First-principles data

## bare RuAl(110) surface, surface Al atom (bonded to 6 Ru and 3 Al, and to Ti of the adsorbate; 0.2 Å below the adsorbate-free surface's top heavy atom; one of 2 alike) beside intact adsorbed TiI4, at a coverage of 1.00/nm²
r²SCAN+rVV10 results
remark: partly dissociated, with a bond stretched by over 18%; at best metastable, as a reacted form is lower
Al-Ru bond length (min): 2.40 Å
largest bonded Al–Ru distance: 2.60 Å
smallest bonded Al–Al distance: 2.78 Å
upper end of the Al–Al bond-length range: 2.94 Å
surface–adsorbate Al–Ti bond length: 2.63 Å